| compound | symmetry | theory | remark | formation energy [eV per atom] |
|---|---|---|---|---|
| tetragonal O2 Pb1 Se1 Zr1 | P4/mmm | PBE | - | -1.9 |
| rhombohedral C3 Ge1 Si3 Sn1 | R3m | PBE | doubtful: it includes the strain energy of another functional's geometry | 0.4 |
| monoclinic RbKLa2Se4 (rubidium potassium lanthanum selenide) | C2/m | rev-vdW-DF2 | doubtful: it includes the strain energy of another functional's geometry | -1.8 |
| La2ScTiO6 | Fm-3m | rSCAN | doubtful: it includes the strain energy of another functional's geometry | -3.6 |